DFT results

1. MoOCl3(ads) on C2H5-precovered Mo(110) with a C2H5 areal density of 3.6 × 10^14 cm⁻², supercell area of 1.12 nm²: rev-vdW-DF2 (remark: it may split as it lands) minimum Mo-Mo bond length between adsorbate and surface 2.43 Å, d(Cl_ads–Mo_surf), shortest 2.60 Å, d(O_ads–Mo_surf), shortest 2.07 Å, longest Mo-Cl bond length in the adsorbate 2.53 Å, d_Mo–O of the adsorbed species 2.14 Å